Calculations on Rh6In5Ga in Cmmm with DFT-r2SCAN yield a net magnetization of 0.00 Bohr magnetons per atom.

With DFT-r2SCAN, we obtain for Cu2HgSiSe3S in Cm a net magnetization of 0.00 Bohr magnetons per atom.

With DFT-PBEsol, we obtain for LiBC4N4 in P-43m a net magnetization of 0.00 Bohr magnetons per atom.

Calculations on YPtCu in Imm2 with r2SCAN+rVV10 yield a net magnetization of 0.00 Bohr magnetons per atom.

With DFT-r2SCAN, we obtain for Hg12Cd11VO24 in C2/m (remark: the magnetic order is undecided) a net magnetization of 0.00 Bohr magnetons per atom.

Calculations on Ag7PS6 in P213 with DFT-r2SCAN yield a net magnetization of 0.00 Bohr magnetons per atom.

With DFT-r2SCAN, we obtain for WSi35C36 in P3m1 a net magnetization of 0.00 Bohr magnetons per atom.

Calculations on CsTeSe3 in P21/c with r2SCAN+rVV10 yield a net magnetization of 0.00 Bohr magnetons per atom.

Calculations on BaCoTeO6 in P312 with r2SCAN+U yield a net magnetization of 0.00 Bohr magnetons per atom.

With DFT-r2SCAN, we obtain for PrNi2Ge2 in I4/mmm (remark: 4f moments left out) a net magnetization of 0.00 Bohr magnetons per atom.

With DFT-HSE06, we obtain for NdSbO4 in P21/c (remark: 4f moments left out) a net magnetization of 0.00 Bohr magnetons per atom.

With DFT-HSE06, we obtain for HfZr3O8 in I-42m a net magnetization of 0.00 Bohr magnetons per atom.

Calculations on Sc2OSe2 in C2/m with DFT-HSE06 yield a net magnetization of 0.00 Bohr magnetons per atom.

Calculations on Sr2Pd3In in R-3m with r2SCAN+rVV10 yield a net magnetization of 0.00 Bohr magnetons per atom.

With DFT-r2SCAN, we obtain for Mn2Ti3O8 in P4332 a net magnetization of 0.00 Bohr magnetons per atom.

Calculations on La4Co3FeO12 in P-1 with DFT-r2SCAN yield a net magnetization of 0.00 Bohr magnetons per atom.